- Mg2CdBN3 [P63/mmc]: LDA volume 13.4 Å³/atom
- ordered Mg0.5Cd0.5Se [P-4m2]: PET-OMAD-S+D3(BJ) (machine-learned potential) volume 26.3 Å³/atom
- ordered AlAs0.4P0.6 [R3m]: SCAN+rVV10 energy of formation -0.67 eV/atom
- GaAlPAs [R3m]: r²SCAN elastic Debye temperature 424.8 K